Computed values

amorphous Ta2O5-doped TiO2 (7 mol% Ta2O5) by r²SCAN (remark: a learned potential made the glass) → static dielectric constant 30.7
amorphous Si64Al25P11 oxide by r2SCAN with HSE06's shift (remark: a learned potential made the glass) → theoretical Tauc gap 7.03 eV, refractive index at 633 nm 1.481
a-GeO2-ZrO2-Ta2O5 (33 mol% ZrO2 and 9.9 mol% Ta2O5, balance GeO2) by r²SCAN (remark: a learned potential made the glass) → static dielectric constant 11.9
a-Si0.58H0.42 (1.839 g/cm3) by r2SCAN with HSE06's shift (remark: a learned potential made the glass; this method failed a lab check: refractive index) → refractive index at 633 nm 3.116
amorphous Ga19S76Te5 by r2SCAN+rVV10 (remark: a learned potential made the glass) → density 2.898 g/cm³, Young's modulus 20.4 GPa, mean bond length 2.239 Å, formation energy -0.231 eV/atom
amorphous HfO2-doped Ta2O5 (11.3 mol% HfO2) by r²SCAN (remark: a learned potential made the glass) → static dielectric constant 20.2
amorphous Ti62Hf38 oxide by r2SCAN+rVV10 (remark: a learned potential made the glass) → density 6.085 g/cm³, Young's modulus 132 GPa, mean coordination of the cations 5.89, mean bond length 2.006 Å, formation energy -3.46 eV/atom
a-Sn0.53In0.4Zn0.07O1.73 by r2SCAN+rVV10 (remark: a learned potential made the glass) → density 6.629 g/cm³, Young's modulus 110 GPa, mean coordination of the cations 5.71, mean bond length 2.102 Å, formation energy -1.75 eV/atom
a-Sn0.52Zn0.43In0.05O1.545 by r2SCAN+rVV10 (remark: a learned potential made the glass) → density 6.247 g/cm³, Young's modulus 108 GPa, mean coordination of the cations 5.18, mean bond length 2.044 Å, formation energy -1.69 eV/atom
amorphous As20Ga15Ge9Te56 by r2SCAN with HSE06's shift (remark: a learned potential made the glass; this method failed a lab check: Tauc gap, between like materials) → theoretical Tauc gap 0.734 eV
amorphous Si80Ta20 oxide by r²SCAN (remark: a learned potential made the glass) → formation energy -2.915 eV/atom
amorphous In57Si25W18 oxide by r²SCAN (remark: a learned potential made the glass) → static dielectric constant 11.2